Simulation summary

Crystal, Symmetry, System, Theory, Calculated Eg [eV]
tetragonal HfZrBi (100) surface, No. 107, 11.2 Å thick, r2SCAN, 0.00
orthorhombic Sr2Si3, No. 63, -, HSE06, 0.00
tetragonal Ga2SiSe, No. 122, -, HISS, 2.03
TaNb2Mo3, Cmmm, -, HSE06, 0.00